Simulation summary

When a Zn atom (neighbours O at 1.94, 1.96, 2.11, 2.18 and 2.39 Å; nearest metal Ga at 2.87 Å; 2.77 Å from the defect) at interstitial H (charge 0; as H on metal; nearest metals Zn at 1.8 Å, Zn at 1.9 Å, Ga at 2.5 Å, Zn at 2.8 Å and Ga at 3.2 Å) in amorphous InGaZnO4 quenched at 3 K/ps is calculated with DFT-r2SCAN (remark: a learned potential made the glass; the structure isn't a minimum in HSE06; the isotropic part lacks core polarization; this form is never the stable one in HSE06), the A_iso(⁶⁷Zn) is -8.1 MHz, the principal ⁶⁷Zn HFCC (smallest in magnitude) is -7.9 MHz, the intermediate-magnitude ⁶⁷Zn A-tensor principal component is -8.1 MHz and the principal ⁶⁷Zn HFCC (largest in magnitude) is -8.3 MHz.